Computed values

According to r²SCAN+rVV10, PbHfBr6 in C2/m has a mean Bader charge on lead atoms of 1.25 e, a mean Bader charge on hafnium atoms of 2.31 e and a mean Bader charge on bromine atoms of -0.59 e. At the r2SCAN meta-GGA level, CaPdAl in Imma shows a mean Bader charge on calcium atoms of 1.32 e, a mean Bader charge on palladium atoms of -1.63 e and a mean Bader charge on aluminum atoms of 0.31 e. At the r2SCAN meta-GGA level, TiCu4Zn in Pmmm shows a mean Bader charge on titanium atoms of 1.17 e, a mean Bader charge on copper atoms of -0.34 e and a mean Bader charge on zinc atoms of 0.19 e. According to r²SCAN+rVV10, Sr8PtCu2 in C2/m has a mean Bader charge on strontium atoms of 0.71 e, a mean Bader charge on platinum atoms of -2.43 e and a mean Bader charge on copper atoms of -1.64 e. At the r2SCAN meta-GGA level, aluminium oxide (Al2O3) in Pbcn shows a mean Bader charge on aluminum atoms of 2.59 e and a mean Bader charge on oxygen atoms of -1.72 e. At the r2SCAN meta-GGA level, Ag2UO2(PO4)2 in C2/m shows a mean Bader charge on silver atoms of 1.14 e, a mean Bader charge on uranium atoms of 3.15 e, a mean Bader charge on phosphorus atoms of 3.88 e and a mean Bader charge on oxygen atoms of -1.32 e. According to r2SCAN meta-GGA, La4AuGa3 in Pmm2 has a mean Bader charge on lanthanum atoms of 1.30 e, a mean Bader charge on gold atoms of -1.63 e and a mean Bader charge on gallium atoms of -1.19 e. According to r2SCAN meta-GGA, Lu2HgO4 in C2/m has a mean Bader charge on lutetium atoms of 2.20 e, a mean Bader charge on mercury atoms of 0.87 e and a mean Bader charge on oxygen atoms of -1.32 e. According to r2SCAN meta-GGA, Co5RhIr4 in P-1 has a mean Bader charge on cobalt atoms of 0.47 e, a mean Bader charge on rhodium atoms of -0.27 e and a mean Bader charge on iridium atoms of -0.52 e. According to r²SCAN+U, Fe4O(PO4)2 in P21/c has a mean Bader charge on iron atoms of 1.50 e, a mean Bader charge on phosphorus atoms of 3.87 e and a mean Bader charge on oxygen atoms of -1.53 e. According to r2SCAN meta-GGA, Au4SiBi in Cmcm has a mean Bader charge on gold atoms of -0.45 e, a mean Bader charge on silicon atoms of 1.04 e and a mean Bader charge on bismuth atoms of 0.76 e. According to r2SCAN meta-GGA, Ba2CaAuO6 in Fm-3m has a mean Bader charge on barium atoms of 1.60 e, a mean Bader charge on calcium atoms of 1.56 e, a mean Bader charge on gold atoms of 1.80 e and a mean Bader charge on oxygen atoms of -1.09 e.